First-principles data

CdHgS2 (R3m), (11-20) surface, 6.2 Å film by DFT (PBEsol) → surface energy 0.36 J/m^2
tetragonal Ca1 Cu2 Ge1 Se4 (I-42m, No. 121), (100) face, t_film = 12.2 Å by r²SCAN+rVV10+SOC (remark: doubtful: it includes the strain energy of another functional's geometry) → surface energy 0.78 J/m^2
tetragonal Fe-Ir compound Fe5Ir (P4/mmm, No. 123), (101) face, t_film = 10.7 Å by HSE06 hybrid DFT (remark: doubtful: it includes the strain energy of another functional's geometry) → surface energy 2.23 J/m^2
tetragonal Ag-Cu compound Ag3Cu7 (P4mm, No. 99), (110) face, t_film = 5.8 Å by r²SCAN+SOC (remark: doubtful: it includes the strain energy of another functional's geometry) → surface energy 1.37 J/m^2
cubic Mn-Fe-Sn compound Mn2FeSn (F-43m, No. 216), (110) face, t_film = 4.2 Å by r²SCAN+rVV10 → surface energy 1.22 J/m^2
trigonal strontium phosphide Sr3P2 (P-3m1, No. 164), (10-10) face, t_film = 8.8 Å by mBEEF (remark: doubtful: it includes the strain energy of another functional's geometry) → surface energy 1.05 J/m^2
monoclinic Cl1 F2 Ge1 Rb1 (P21/m, No. 11), (010) face, t_film = 18.0 Å by SG4 (remark: doubtful: it includes the strain energy of another functional's geometry) → surface energy 0.10 J/m^2
tetragonal Rh-Pt compound Rh4Pt (I4/m, No. 87), (110) face, t_film = 8.5 Å by r²SCAN+SOC (remark: doubtful: it includes the strain energy of another functional's geometry) → surface energy 2.71 J/m^2
tetragonal V-Ru-Ni compound V4Ru4Ni5 (I4/m, No. 87), (100) face, t_film = 9.2 Å by HSE06 hybrid DFT (remark: doubtful: it includes the strain energy of another functional's geometry) → surface energy 2.98 J/m^2
orthorhombic perovskite NaFeF3, (100) face, t_film = 8.5 Å by MACE-MPA-0 (machine-learned potential) → surface energy 0.54 J/m^2
cubic C1 Sb2 Ti6 (Fm-3m, No. 225), (101) face, t_film = 9.6 Å by HISS (remark: doubtful: it includes the strain energy of another functional's geometry) → surface energy 1.50 J/m^2
monoclinic Co-Cu-Al compound CoCu2Al (C2/m, No. 12), (010) face, t_film = 4.0 Å by PET-OMat-S (machine-learned potential) → surface energy 1.90 J/m^2